Simulation summary

[HSE06 on r2SCAN geometries] a-In–Ga–Zn–O with cation ratio In:Ga:Zn = 3:1:1, O atom (bonded to 2 In, 1 Ga and 1 Zn; 3.53 Å from the defect) at interstitial H (charge -1; as a hydroxyl; nearest metals In at 2.5 Å, In at 2.6 Å, In at 2.7 Å, Zn at 2.8 Å and In at 2.8 Å) (remark: such values missed their lab check; a learned potential made the glass; metals trap two of the electrons, and in HSE06 such forms are almost never as stable as charge +1; includes a lasting rearrangement of the glass): ¹⁷O quadrupolar coupling constant C_Q = 2.47 MHz
[HSE06 on r2SCAN geometries] a-In–Ga–Zn–O with cation ratio In:Ga:Zn = 4:2:3, O atom (bonded to 1 In and 2 Ga; 3.05 Å from the defect) at an O vacancy (charge 0; the missing O was bonded to 2 In and 2 Zn; nearest metals In at 1.7 Å, In at 2.2 Å, Zn at 2.2 Å, Zn at 2.6 Å and In at 3.4 Å) (remark: such values missed their lab check; a learned potential made the glass): ¹⁷O quadrupolar coupling constant C_Q = 5.78 MHz
[HSE06 on r2SCAN geometries] a-In–Ga–Zn–O with cation ratio In:Ga:Zn = 1:2:1, O atom (bonded to 1 In, 1 Ga and 1 Zn at 1.86 to 2.15 Å), defect-free, quenched sample 2 (remark: such values missed their lab check; a learned potential made the glass): ¹⁷O quadrupolar coupling constant C_Q = 5.12 MHz
[LAK on r2SCAN geometries] a-In–Ga–Zn–O with cation ratio In:Ga:Zn = 1:1:2, O atom (bonded to 1 In, 2 Ga and 1 Zn at 1.87 to 2.28 Å), defect-free, quenched sample 5 (remark: such values missed their lab check; a learned potential made the glass): ¹⁷O quadrupolar coupling constant C_Q = 1.60 MHz
[LAK on r2SCAN geometries] amorphous In-Zn mixed oxide with a molar In-to-Zn ratio of 2:1, O atom (bonded to 1 In and 3 Zn at 1.92 to 2.14 Å), defect-free, quenched sample 2 (remark: such values missed their lab check; a learned potential made the glass): ¹⁷O quadrupolar coupling constant C_Q = 1.27 MHz
[HSE06 on r2SCAN geometries] amorphous Ga2O3, O atom (bonded to 4 Ga; 3.25 Å from the defect) at an O vacancy (charge 0; the missing O was bonded to 3 Ga; nearest metals Ga at 1.7 Å, Ga at 1.9 Å, Ga at 3.1 Å, Ga at 3.2 Å and Ga at 3.7 Å) (remark: such values missed their lab check; a learned potential made the glass; includes a lasting rearrangement of the glass): ¹⁷O quadrupolar coupling constant C_Q = -2.82 MHz
[r2SCAN with semicore states] amorphous In-Ga oxide (In:Ga = 1:1), O atom (bonded to 2 In and 1 Ga at 1.85 to 2.15 Å) (the lower in coupling of 2 such), defect-free, quenched sample 4 (remark: such values missed their lab check; a learned potential made the glass): ¹⁷O quadrupolar coupling constant C_Q = 3.84 MHz
[HSE06 on r2SCAN geometries] amorphous In-Ga-Zn oxide (In:Ga:Zn = 1:1:4), O atom (bonded to 1 In, 1 Ga and 2 Zn at 1.84 to 2.35 Å), defect-free, quenched sample 4 (remark: such values missed their lab check; a learned potential made the glass; the sign means little, as η is near 1): ¹⁷O quadrupolar coupling constant C_Q = -2.27 MHz
[LAK on r2SCAN geometries] amorphous form of InGaZnO4, O atom (bonded to 3 In; 3.67 Å from the defect) at interstitial H (charge +1; as a hydroxyl; nearest metals In at 2.3 Å, Ga at 2.4 Å, In at 2.5 Å, Ga at 2.6 Å and Ga at 2.9 Å) (remark: such values missed their lab check; a learned potential made the glass): ¹⁷O quadrupolar coupling constant C_Q = 4.40 MHz
[HSE06 on r2SCAN geometries] amorphous In-Ga-Zn oxide (In:Ga:Zn = 1:3:2), O atom (bonded to 2 Ga and 1 Zn at 1.85 to 1.98 Å) (the higher in coupling of 2 such), defect-free, quenched sample 1 (remark: such values missed their lab check; a learned potential made the glass): ¹⁷O quadrupolar coupling constant C_Q = 5.13 MHz
[HSE06 on r2SCAN geometries] amorphous In-Ga-Zn oxide (In:Ga:Zn = 2:2:1), O atom (bonded to 3 In and 1 Zn; 3.46 Å from the defect) at interstitial H (charge -1; as a hydroxyl; nearest metals Zn at 2.3 Å, Zn at 2.4 Å, Ga at 2.7 Å, Zn at 2.7 Å and Ga at 2.7 Å) (remark: such values missed their lab check; a learned potential made the glass; the structure isn't a minimum in HSE06; metals trap two of the electrons, and in HSE06 such forms are almost never as stable as charge +1): ¹⁷O quadrupolar coupling constant C_Q = -3.60 MHz
[LAK on r2SCAN geometries] amorphous Ga-Zn mixed oxide with a molar Ga-to-Zn ratio of 5:1, O atom (bonded to 3 Ga; 2.50 Å from the defect) at an O vacancy holding one H (charge -1; as H on metal; the missing O was bonded to 2 Ga and 1 Zn; nearest metals Ga at 1.2 Å, Ga at 1.8 Å, Zn at 2.5 Å, Ga at 3.3 Å and Ga at 3.3 Å) (remark: such values missed their lab check; a learned potential made the glass; metals trap two of the electrons, and in HSE06 such forms are almost never as stable as charge +1): ¹⁷O quadrupolar coupling constant C_Q = 4.98 MHz